When NiAs-type AlP is calculated with HSE06, the calculated band gap is 0.00 eV. Experimentally, AlP (cubic, F-43m) has a band gap of 2.42 eV.

We ran PET-OMat-S (machine-learned potential) on Pb2CdSnSe4 (No. 160) and found that its volume is 27.8 Å³ per atom.

When SrSnSe2 (No. 166) is calculated with HSE06, the calculated smallest direct gap is 1.630 eV and the hole mass (harmonic mean over directions) is 0.336 m_e.

When Pb5SnS4Se2 (No. 164) (biaxial ε∥ = +2.4%, (11-20) plane) is calculated with HSE06, the calculated band gap is 0.54 eV.